DFT results

DFT-r2SCAN gives Cd3Gd (P6_3/mmc, #194) a bulk modulus B of 61 GPa.
r²SCAN+rVV10 predicts that Cu2LaSb2 (P4/nmm, #129) has a bulk modulus B of 84 GPa.
DFT-r2SCAN predicts that MnBa2O3 (C2/c, #15) has a bulk modulus B of 80 GPa.
DFT-r2SCAN gives nickel(III) fluoride (NiF3) (R-3, #148) a bulk modulus B of 60 GPa.